With r2SCAN meta-GGA, we obtain for HfSm2N3 (space group Fddd, no. 70) a density ρ of 10.10 g/cm3, a signed distance to the hull of all other phases (positive above) of 6 meV per atom and a N(E_F) of 0.18 per eV per atom.
With HSE06 hybrid DFT, we obtain for In9RbAs8Te2 (space group P42/mmc, no. 131) a calculated E_g^dir of 0.55 eV.
Calculations on the (100) surface of Mg2TlSn2As5 (space group P1) with r²SCAN+rVV10 yield a surface energy per unit area of 0.8 J m-2.
With r²SCAN+rVV10, we obtain for Zr3Sc6CsTe12 (space group P-62m, no. 189) a density ρ of 5.23 g/cm3, a signed distance to the hull of all other phases (positive above) of 68 meV per atom, an atomisation energy per atom of 4.67 eV atom⁻¹ and a N(E_F) of 0.65 per eV per atom.
With r2SCAN meta-GGA, we obtain for Ni2BaP4 (space group Fddd, no. 70) a G of 60 GPa and a Young's modulus of 151 GPa.
Calculations on Dy6Ni16Al7 (space group Fm-3m) with r2SCAN meta-GGA yield a density ρ of 8.20 g/cm3 and a N(E_F) of 0.73 per eV per atom.
With r2SCAN meta-GGA, we obtain for Ti3S4 (space group C2/m, no. 12) (remark: the magnetic order is undecided) a net magnetic moment μ of 0.2 μ_B/atom.
Calculations on V2Si4O13 (space group C2) with r²SCAN+U yield a net magnetic moment μ of 0.0 μ_B/atom.
Calculations on the (114) surface of LiCuZnTe2 (space group P-4m2) with r2SCAN meta-GGA yield an ionization potential (IP) of 4.4 eV.
Calculations on Mo5Ba4TlO20 (space group I41/a, no. 88) with r²SCAN+U yield a net magnetic moment μ of 0.0 μ_B/atom.
With r2SCAN meta-GGA, we obtain for Ga10Pt2Ni3 (space group P4/mbm, no. 127) a net magnetic moment μ of 0.0 μ_B/atom.
Calculations on CaHgO2 (space group R-3m) with HSEsol yield a calculated E_g^dir of 4.15 eV, a density ρ of 6.73 g/cm3 and a signed distance to the hull of all other phases (positive above) of -113 meV per atom.
With DFT (PBEsol), we obtain for LuBiO2 (space group R-3m) a formation enthalpy of -2.4 eV atom⁻¹.
With HSE06 hybrid DFT, we obtain for ordered In1.25Ga0.75O3 (space group P63/mmc, no. 194) a mean atomic volume of 12 Å³/atom.
Calculations on Nb4CuNa3O12 (space group P-1, no. 2) with r2SCAN meta-GGA yield a mean atomic volume of 13 Å³/atom.
Calculations on ordered Hf0.25Zr0.75C (space group Cmmm, no. 65) with r2SCAN meta-GGA yield a bulk elastic modulus of 235 GPa.